Calculated properties

Calculations on the sulfur-sulfur pair (SO–SO) in monoclinic hafnium oxide with PBE0 (remark: S_O–S_O(+6) may not be converged; the host may rearrange around S_O–S_O(+6); a level of S_O–S_O may be missing) yield a transition level ε(6+/4+) measured from the VBM of 1.65 eV.
With r²SCAN with HSE06 band edges, we obtain for a vacancy on the oxygen sublattice (VO) in BaPdTeO6 (space group P312, no. 149) a transition level ε(-/2-) measured from the VBM of 3.24 eV and a transition level ε(-/2-) measured down from the CBM of 0.08 eV.
Calculations on hydrogen at an interstitial site (H_i) in YSi3N5 (space group P212121, no. 19) with HSE06 yield a transition level ε(+/-) measured from the VBM of 3.19 eV and a transition level ε(+/-) measured down from the CBM of 1.96 eV.
Calculations on Ge on Zn's site in CdZnGe2P4 (space group I-4) with HSE06 yield a transition level ε(2+/+) measured from the VBM of 1.01 eV, a transition level ε(2+/+) measured down from the CBM of 0.84 eV, a transition level ε(+/0) measured from the VBM of 1.25 eV and a transition level ε(+/0) measured down from the CBM of 0.59 eV.
Calculations on a vacancy on the oxygen sublattice (VO) in rubidium lanthanum tungstate (space group C2/m, no. 12) (on the 4i (0.49, 0, 0.65) site) with r²SCAN with HSE06 band edges yield a transition level ε(-/2-) measured from the VBM of 4.66 eV and a transition level ε(-/2-) measured down from the CBM of 0.53 eV.
With r²SCAN with HSE06 band edges, we obtain for a native oxygen interstitial (O_i) in lead tetraborate (space group Pmn21, no. 31) a transition level ε(2+/+) measured from the VBM of 0.43 eV, a transition level ε(2+/+) measured down from the CBM of 5.20 eV, a transition level ε(+/0) measured from the VBM of 0.87 eV, a transition level ε(+/0) measured down from the CBM of 4.76 eV, a transition level ε(0/2-) measured from the VBM of 3.07 eV and a transition level ε(0/2-) measured down from the CBM of 2.56 eV.
Calculations on a vacancy on the zinc sublattice (VZn) in indium gallium zinc oxide (space group Cmcm, no. 63) with DD-RSH-CAM yield a transition level ε(2+/+) measured from the VBM of 0.98 eV, a transition level ε(2+/+) measured down from the CBM of 3.10 eV, a transition level ε(+/0) measured from the VBM of 1.25 eV, a transition level ε(+/0) measured down from the CBM of 2.83 eV, a transition level ε(0/-) measured from the VBM of 2.49 eV and a transition level ε(0/-) measured down from the CBM of 1.58 eV.
Calculations on a vacancy on the barium sublattice (VBa) in Ba3Sn2 (space group P43212, no. 96) (4a (0.18, 0.18, 0)) with r²SCAN with HSE06 band edges yield a transition level ε(0/-) measured from the VBM of 0.05 eV, a transition level ε(0/-) measured down from the CBM of 0.70 eV, a transition level ε(-/2-) measured from the VBM of 0.16 eV and a transition level ε(-/2-) measured down from the CBM of 0.59 eV.
With r²SCAN+rVV10 with HSE06 band edges, we obtain for Bi vacancy in BaMg2Bi2 (space group P-3m1) (remark: further charges may be stable) a transition level ε(+/0) measured from the VBM of 1.12 eV and a transition level ε(+/0) measured down from the CBM of 0.00 eV.
Calculations on Ti on Ta's site in KNaSmTaO5 (space group P4/nmm) with DD-RSH-CAM (remark: further charges may be stable; 4f levels left out) yield a transition level ε(+/-) measured from the VBM of 2.50 eV and a transition level ε(+/-) measured down from the CBM of 4.41 eV.
Calculations on sulfur incorporated on the fluorine sublattice (SF) in MgAu2F8 (space group P21/c, no. 14) (atomic position 4e: 0.43, 0.7, 0.28) with HSE06 yield a transition level ε(+/0) measured from the VBM of 1.71 eV, a transition level ε(+/0) measured down from the CBM of 2.47 eV, a transition level ε(0/-) measured from the VBM of 3.65 eV and a transition level ε(0/-) measured down from the CBM of 0.53 eV.
Calculations on a vacancy on the praseodymium sublattice (VPr) in praseodymium borate (space group Pnma, no. 62) with HSE06 (remark: 4f levels left out) yield a transition level ε(+/-) measured from the VBM of 1.01 eV, a transition level ε(+/-) measured down from the CBM of 5.34 eV, a transition level ε(-/3-) measured from the VBM of 1.60 eV and a transition level ε(-/3-) measured down from the CBM of 4.75 eV.
With HSE06, we obtain for the aluminum-vacancy pair (AlGa–VGa) in gallium nitride a transition level ε(2-/3-) measured from the VBM of 2.22 eV and a transition level ε(2-/3-) measured down from the CBM of 0.98 eV.
With r²SCAN with HSE06 band edges, we obtain for silicon incorporated on the aluminum sublattice (SiAl) in huntite-type holmium aluminum borate (remark: 4f levels left out) a transition level ε(+/0) measured from the VBM of 6.31 eV, a transition level ε(+/0) measured down from the CBM of 1.22 eV, a transition level ε(0/-) measured from the VBM of 6.61 eV and a transition level ε(0/-) measured down from the CBM of 0.91 eV.
With HSE06, we obtain for the silver-magnesium pair (AgZn–MgZn) in zinc oxide a transition level ε(+/0) measured from the VBM of 0.27 eV, a transition level ε(+/0) measured down from the CBM of 2.26 eV, a transition level ε(0/-) measured from the VBM of 1.12 eV and a transition level ε(0/-) measured down from the CBM of 1.41 eV.
Calculations on tellurium on the indium site (TeIn) in indium tellurate (space group P321, no. 150) (Wyckoff 3f, x = 0.71, y = 0, z = 0.5) with HSE06 yield a transition level ε(3+/+) measured from the VBM of 1.84 eV and a transition level ε(3+/+) measured down from the CBM of 1.25 eV.